DFT results

| Compound | Symmetry | System | Method | Remark | Result |
|---|---|---|---|---|---|
| loss of one Br atom from adsorbed Al(CH3)3Br to the surface, forming Al(CH3)3* and Br*, on Al-terminated Al3Ta(110) | - | - | optB88-vdW//rev-vdW-DF2 | this method puts whole depositions too far uphill | reaction energy with each species adsorbed separately -0.30 eV |
| gas-phase dissociative electron attachment e⁻ + tBuF → tBu⁻ + F | - | parent molecule: tert-butyl fluoride | B2GP-PLYP-D3(BJ)//ωB97X-D3(BJ) | not checked against measurements | thermochemical reaction threshold ΔE(0 K) 5.01 eV |
| B-Ta2O5 | - | Cr at an interstitial site | DFT-HSE06 | a lower state may be missing; less sure for a partly filled d or f shell; a charge may not be stable; an unsure finite-size correction; the carriers may be the host's own; the host's gap is unsure; this method missed its lab check | (6+/5+) defect level above the top of the valence band 0.05 eV; (6+/5+) defect level below the bottom of the conduction band 4.71 eV |
| the gas-phase dissociative electron attachment e⁻ + SiF3(NCO) → SiF2(NCO) + F⁻ | - | - | ωB97M-V//ωB97X-D3(BJ) | not checked against measurements | thermochemical reaction threshold ΔE(0 K) 3.69 eV |
| B2 ScZn | Pm-3m | r2SCAN structure | DFT-r2SCAN | - | areal ballistic conductance for transport normal to the (001) plane 0.645 ×10¹⁵ S/m²; areal ballistic conductance for transport normal to the (110) plane 0.727 ×10¹⁵ S/m²; areal ballistic conductance for transport normal to the (111) plane 0.741 ×10¹⁵ S/m² |
| amorphous Al2O3 with 7.2 OH/nm² | - | reaction O-H* + HfCpCl3 → O-HfCl3* + CpH (HfCpCl3 = trichloro(cyclopentadienyl)hafnium), 1.11 nm² cell | optB88-vdW//r²SCAN+rVV10 | not checked against measurements; one patch of a glass that a learned potential made; other bonds change too; the slab has a lower form | E(adsorbed products) − E(separated reactants) -1.10 eV; reaction energy from the separated reactants to the separated products -0.63 eV; product desorption energy 0.47 eV |
| reaction COH* → OH* + C* on N-terminated ε-TaN(10-11) | - | - | rev-vdW-DF2 | this method missed its lab check | forward barrier E_a,fwd, referenced to the adsorbed reactant 0.72 eV |
| rhombohedral LaAlO3 | R-3c | Ru on Al's site | DD-RSH-CAM | the carriers may be the host's own; a charge may not be stable; a further charge may be stable | upper limit of the stable charge-state range 3 e |
| α-cristobalite SiO2(101) with 4.9 single silanols per nm² | - | Hf atom (in a molecule with no bond to the surface; bonded to 4 N) of intact adsorbed Hf(NEtMe)4, coverage 0.61 per nm² | HSE06 ΔSCF on r²SCAN+rVV10 geometries | not checked against measurements; at best metastable, as a reacted form is lower; less sure for a transition metal in a compound | Hf 4f7/2 core-level shift (CLS) referenced to Hf coordinated by 4 N in the free Hf(NEtMe)4 molecule 0.23 eV |
| pristine Cu(111) | - | reaction Ru(tmm)(CO)3 → Ru(tmm)(CO)2* + CO* (Ru(tmm)(CO)3 = tricarbonyl(trimethylenemethane)ruthenium) at a full inhibitor layer of ethanol (bound by EtOH → C2H5O* + ½ H2; 4.7 per nm²), less one molecule per cell,, 1.48 nm² cell, gas at 10 Pa | transition-state theory on optB88-vdW//r²SCAN+rVV10 | not checked against measurements; from a constrained structure, not a true saddle; the inhibitors move aside, over an unknown barrier; the top may be a constrained point on the way into the layer; with estimated vibrations | activation energy for reaction out of the adsorbed state from the Arrhenius equation at 250 °C 1.47 eV; log10(k/s⁻¹) from the adsorbed state at 250 °C -0.6; log10 of the rate constant of the reverse reaction in s⁻¹ at 250 °C 3.2; log10 of the forward rate per site in s⁻¹ at 250 °C, ignoring the reverse reaction -7.7 |
| bare Mo(110) | - | reaction Si(OH)(OtBu)3 → Si(OtBu)3* + OH* (Si(OH)(OtBu)3 = tris(tert-butoxy)(hydroxy)silane), 1.12 nm² cell | rev-vdW-DF2//r²SCAN+rVV10 | r2SCAN+rVV10 missed its lab check on barriers; crowded by its periodic images; the adsorbed molecule has a nearly broken bond | activation barrier relative to the adsorbed state 0.01 eV |
| amorphous In-Ga-Zn oxide (In:Ga:Zn = 1:3:6) | - | Ga atom (bonded to 4 O; 2.45 Å from the defect) at interstitial H (charge -1; as a hydroxyl; nearest metals Zn at 2.3 Å, Zn at 2.4 Å, Ga at 2.4 Å, Zn at 2.7 Å and Zn at 2.9 Å) | DFT-r2SCAN | not checked against measurements; a learned potential made the glass; metals trap two of the electrons, and in HSE06 such forms are almost never as stable as charge +1; without the cell's charged background, about 0.2 eV higher per unit of positive charge; with the core hole its sign may differ | initial-state Ga 1s core-level binding energy shift relative to the Ga average in the defect-free film 0.24 eV; defect-induced initial-state shift in the Ga 1s binding energy of the same atom -0.02 eV |